First-principles data

With r²SCAN+rVV10, we obtain for Fe in place of Ti paired with a vacancy of O at the head-to-tail 90° domain wall on (101) in tetragonal PbTiO3 (charge +1, defect at (0.5, 0.5, 0.5) and (0, 0.5, 0.5) of the non-polar parent's cell, one defect per 89 Å² of wall) a distance from Fe to its nearest bonded neighbour at the lowest-energy domain-wall site of 1.85 Å, a Bader charge on Fe at the lowest-energy domain-wall site of 1.80 e, a magnetic moment of Fe (at its best place at the wall) of 4.01 μB, a shortest Fe bond length in the preferred domain of 1.82 Å, a Bader charge on Fe in the energetically favored domain of 1.79 e and a magnetic moment of Fe (in its preferred domain) of 4.00 μB.